First-principles data

crystal; symmetry; theory; formation energy [eV per atom]
SnNiLu; Pnma; r2SCAN meta-GGA; -0.66